tetragonal La5SiTe4 (110) surface in No. 87, film thickness 14.2 Å / DFT-LDA / density of states N(E) averaged over approximately EF ± 0.2 eV 0.540 states/eV per atom
cubic Ti2RuRh (110) surface in No. 225, film thickness 10.8 Å / r2SCAN meta-GGA / density of states N(E) averaged over approximately EF ± 0.2 eV 0.608 states/eV per atom
Sr2PtI in P21/m, (001) surface, 9.0 Å film / DFT (PBEsol) / density of states N(E) averaged over approximately EF ± 0.2 eV 0.445 states/eV per atom
Sr2Zn3 in Cmce, (110) surface, 5.0 Å film / r2SCAN meta-GGA / density of states N(E) averaged over approximately EF ± 0.2 eV 0.727 states/eV per atom
orthorhombic PdZn5 (010) surface in No. 38, film thickness 4.2 Å / r2SCAN meta-GGA (remark: doubtful) / density of states N(E) averaged over approximately EF ± 0.2 eV 0.378 states/eV per atom
Ba2LaO3, (001)-oriented film, with a thickness of about 12 Å, orientation given in the ordered crystal's own axes / DFT-LDA / density of states N(E) averaged over approximately EF ± 0.2 eV 0.339 states/eV per atom
tetragonal V3Mo2Pd in No. 123 / r2SCAN meta-GGA / density of states N(E) averaged over approximately EF ± 0.2 eV 0.983 states/eV per atom
tetragonal ZrTiAg (100) surface in No. 107, film thickness 9.3 Å / DFT-LDA / density of states N(E) averaged over approximately EF ± 0.2 eV 1.273 states/eV per atom
rhombohedral Ag2GaAl4 (11-20) surface in No. 166, film thickness 6.0 Å / MS-PBEl / density of states N(E) averaged over approximately EF ± 0.2 eV 0.303 states/eV per atom
tetragonal MgTi2Ir2 in No. 127 / HSE06 hybrid DFT / density of states N(E) averaged over approximately EF ± 0.2 eV 0.462 states/eV per atom
orthorhombic Ni2CuAl4 (010) surface in No. 38, film thickness 5.5 Å / DFT (PBEsol) (remark: doubtful: the cells may differ in a second way, such as a distortion that only some of them made, so their differences needn't come from the stated change) / density of states N(E) averaged over approximately EF ± 0.2 eV 0.464 states/eV per atom
trigonal Mn2Rh3Sb (10-10) surface in No. 164, film thickness 7.5 Å / r2SCAN meta-GGA / density of states N(E) averaged over approximately EF ± 0.2 eV 0.528 states/eV per atom / near-EF spin polarization 21.29 % / largest local spin magnetic moment μ_spin 4.203 μ_B
YIr2P2 in P4/nmm, (100) surface, 6.1 Å film / r²SCAN+D3(BJ)-ATM / density of states N(E) averaged over approximately EF ± 0.2 eV 0.489 states/eV per atom
orthorhombic BaRu2O6 (100) surface in No. 55, film thickness 9.0 Å / mBEEF / density of states N(E) averaged over approximately EF ± 0.2 eV 0.486 states/eV per atom
Ni2HfGe2 in I4/mmm / DFT (PBEsol) / density of states N(E) averaged over approximately EF ± 0.2 eV 0.574 states/eV per atom / arithmetic mean of the Voigt and Reuss shear moduli 54.41 GPa / Young's modulus (Voigt–Reuss–Hill average) 147.4 GPa / elastic tensor component C11 208.6 GPa / elastic tensor component C12 136.5 GPa / elastic tensor component C13 147.0 GPa
hexagonal Nb2IrCo3 (10-10) surface in No. 194, film thickness 4.1 Å / SG4 / density of states N(E) averaged over approximately EF ± 0.2 eV 1.518 states/eV per atom
tetragonal TiTaSi in No. 129 / MVS / density of states N(E) averaged over approximately EF ± 0.2 eV 0.532 states/eV per atom
Mn3Fe3Co in R3m, (11-20) surface, 3.6 Å film / r2SCAN meta-GGA (remark: not the ground state) / density of states N(E) averaged over approximately EF ± 0.2 eV 0.646 states/eV per atom / near-EF spin polarization -56.49 % / largest local spin magnetic moment μ_spin 4.160 μ_B
rhombohedral Pt2PdGe4 in No. 166 / DFT (PBEsol) / density of states N(E) averaged over approximately EF ± 0.2 eV 0.339 states/eV per atom / arithmetic mean of the Voigt and Reuss shear moduli 31.99 GPa / Young's modulus (Voigt–Reuss–Hill average) 89.20 GPa / elastic tensor component C11 173.0 GPa / elastic tensor component C12 133.6 GPa / elastic tensor component C13 97.23 GPa
hexagonal Y3PdZn3Si2 (10-10) surface in No. 189, film thickness 11.7 Å / HLE17 / density of states N(E) averaged over approximately EF ± 0.2 eV 0.541 states/eV per atom
rhombohedral Hf2GaN (11-20) surface in No. 160, film thickness 7.9 Å / r2SCAN meta-GGA / density of states N(E) averaged over approximately EF ± 0.2 eV 0.560 states/eV per atom
hexagonal Ca3PdIn3Ge2 in No. 189 / r2SCAN meta-GGA / density of states N(E) averaged over approximately EF ± 0.2 eV 0.246 states/eV per atom
Mg4ZnGa, (110)-oriented film, ~12 Å thick / r2SCAN meta-GGA (remark: doubtful) / density of states N(E) averaged over approximately EF ± 0.2 eV 0.411 states/eV per atom
La3Ni2Ge2 in Immm, (010) surface, 8.6 Å film / r²SCAN+rVV10 / density of states N(E) averaged over approximately EF ± 0.2 eV 0.731 states/eV per atom
trigonal Sc2CuGa3 (11-20) surface in No. 156, film thickness 6.3 Å / HISS / density of states N(E) averaged over approximately EF ± 0.2 eV 0.484 states/eV per atom
orthorhombic Pd2B (010) surface in No. 58, film thickness 10.2 Å / HSE06 hybrid DFT / density of states N(E) averaged over approximately EF ± 0.2 eV 0.208 states/eV per atom
hexagonal MgCu3Zn2 (10-10) surface in No. 194, film thickness 7.2 Å / HSE03 / density of states N(E) averaged over approximately EF ± 0.2 eV 0.233 states/eV per atom
Ti4IrRh in P4/mmm / MGGAC / density of states N(E) averaged over approximately EF ± 0.2 eV 0.370 states/eV per atom
monoclinic Fe2Ir5Ni2 in No. 12 / HSE06 hybrid DFT (remark: not the ground state) / density of states N(E) averaged over approximately EF ± 0.2 eV 0.532 states/eV per atom / near-EF spin polarization -13.99 % / largest local spin magnetic moment μ_spin 3.512 μ_B
monoclinic Ca2Ni2Ge (100) surface in No. 15, film thickness 8.9 Å / r²SCAN+rVV10 (remark: doubtful) / density of states N(E) averaged over approximately EF ± 0.2 eV 0.582 states/eV per atom
orthorhombic KAu3Sn3 (001) surface in No. 59, film thickness 9.3 Å / r²SCAN+SOC / density of states N(E) averaged over approximately EF ± 0.2 eV 0.396 states/eV per atom
tetragonal CaCu2As2 (100) surface in No. 129, film thickness 6.2 Å / r2SCAN meta-GGA / density of states N(E) averaged over approximately EF ± 0.2 eV 0.524 states/eV per atom